Calculated properties

| Formula | System | Functional | Remark | Result |
|---|---|---|---|---|
| bare Al(111) | reaction Ta(NMe2)5 → Ta(NMe2)4* + NMe2* (dissociative adsorption), 1.10 nm² cell | r2SCAN+rVV10 | this method missed its lab check on barriers; a lower path may exist; the saddle may be that of another motion | forward reaction barrier from the adsorbed state 0.89 eV; ΔE‡ measured from the infinitely separated reactants 0.06 eV; energetic span of the reaction path (largest rise from any state to a later one) 0.89 eV |
| V_O near the interfaces of a HfO2/SiO2 bilayer on Si(110) | 0.5 Å into the amorphous SiO2 from interface 1, the upper (110) face of Si against SiO2, total charge +1, reaction: among the atoms of Si-H-Si, a step that breaks Si-H and forms Si-Si and O-H | r²SCAN | one path at one site in one model; a more direct path may be much lower; more than one step, with one saddle converged; the products have a lower arrangement; only H's modes are counted; not checked against measurements | ZPE correction to Ea,fwd with ordinary hydrogen (protium) -0.082 eV; ZPE(TS) − ZPE(initial state), D isotope -0.058 eV; ΔZPE of the reverse barrier with hydrogen -0.122 eV; ΔZPE of the reverse barrier with deuterium -0.087 eV; zero-point vibrational energy (ZPVE) correction to the energy of reaction, with H 0.040 eV; ΔZPE of reaction for D 0.029 eV |
| CdTe (F-43m) with Na on 3.12% of the Cd sites (4.5×10²⁰ cm⁻³) | periodic array of neutral dopants, at the undoped r2SCAN+rVV10 lattice, no spin-orbit coupling | r²SCAN | not checked against measurements | VBM position above EF in the charged, jellium-compensated undoped cell with the same hole count 0.126 eV |
| a Si dangling bond (backed by three Si) near the interface of SiO2 on Si0.75Ge0.25(001) strained to Si | 0.8 Å into the Si0.75Ge0.25 from interface 2, total charge +1, reaction: Si-H → H in one of that atom's back bonds | r2SCAN + transition-state theory with a kT/h prefactor | one path at one site in one model; the products have a lower arrangement; the same calculation in HSE06 missed its lab check | log10(k_rev/s⁻¹) with zero-point energy correction at 125 °C 10.1; log10(k_rev/s⁻¹) with zero-point energy correction at 400 °C 11.5 |
| elementary step Zr(C2H5)Cl3(ads) + H(ads) → ZrCl3(ads) + C2H6(ads) on D023-ZrAl3(110) (Al termination) | - | r2SCAN+rVV10//rev-vdW-DF2 | this method puts whole depositions too far uphill | surface reaction energy ΔE, each adsorbate in its own cell 0.39 eV |
| wurtzite-phase Al0.67Sc0.33N(0001) layer between two platinum (111) contacts held at the same potential | 8 cation planes thick, ordered alloy with zigzag chains of the rarer cation, fcc Pt strained to fit the film, single domain, with 1/3 O added for each outermost cation at its top interface, polarized toward the top interface, at the interface that the polarization points away from | r2SCAN+rVV10 | not checked against measurements; an interface reacted | areal density of N(film)–Pt(electrode) contacts 10.9 per nm²; shortest distance from a film nitrogen atom to an electrode platinum atom 2.09 Å; avg. contact length, film N to electrode Pt 2.13 Å; areal density of Sc(film)–Pt(electrode) contacts 14.5 per nm²; shortest distance from a film scandium atom to an electrode platinum atom 2.66 Å; avg. contact length, film Sc to electrode Pt 3.30 Å |
| c-HfO2 (111) slab in vacuum (Fm-3m, 5 cation layers) | 4 H2O adsorbed on each surface per 44 Å² cell | r2SCAN+rVV10 | not checked against measurements; the film left that phase as it relaxed, and what it became depends on the search | effective CN in cation plane 1, numbered from the surface inward and averaged over both faces 6.1; effective CN in cation plane 2, numbered from the surface inward and averaged over both faces 6.4; effective CN in cation plane 3, numbered from the surface inward and averaged over both faces 6.5 |
| monoclinic ZrO2 | Ga–Ge complex (Ga_Zr–Ge_Zr), charge 0, spin 1/2, about C1 symmetry, nucleus: O with 1 Ga at 1.91 Å and 2 Zr at 2.21 to 2.25 Å, 2.26 Å from the atom with the most spin | HSE | a lower, rearranged state exists | p-projected spin magnetization within the atom's PAW sphere 0.318 electrons |
| gaseous Si(vinyl)Cl | name: chloro(vinyl)silicon | binary-encounter-Bethe (BEB) theory on G0W0 levels//ωB97X-D3(BJ) | not checked against measurements | total ionisation cross section σ_ion for 10 eV electrons 0.184 Å²; total ionisation cross section σ_ion for 12 eV electrons 0.749 Å²; total ionisation cross section σ_ion for 15 eV electrons 2.47 Å²; total ionisation cross section σ_ion for 20 eV electrons 5.37 Å²; total ionisation cross section σ_ion for 30 eV electrons 9.24 Å²; total ionisation cross section σ_ion for 50 eV electrons 12.0 Å² |
| 2H-WSe2 | Cl incorporated on the Se sublattice (Cl_Se), total spin moment of 0 μB in the +1 charge state and 1 μB in the 0 charge state | HISS | this method missed its lab check | trap level Et − Ev (+/0) 1.17 eV; trap depth Ec − Et (+/0) 0.36 eV |
| pristine Cu(110) | ordered monolayer of the amine C10H6F17N (R-NH2 → RNH2*, R = 1H,1H,2H,2H-perfluorodecyl), coverage 3.19 molecules nm⁻², 2 per surface cell | rev-vdW-DF2 | this kind of calculation missed its lab check; such tilts were far too large | average tail tilt angle from the surface normal 41 deg |
| Si(100)-(2×1):F with one F on each dimer atom | etch step F(g) → F (on the site's own Ge), with the surface's Si-Si and Ge-F parted, and Si-F formed (the first reaction of F• near the Ge-Si back bond of (*Si)GeF3; once the site has reacted with 2 F2; Ge in place of the reacting Si atom), A = 1.18 nm² per surface cell | HSE06-D3(BJ)//r2SCAN+rVV10 | not checked against measurements | ΔE_rxn (separated reactants → product) -3.35 eV |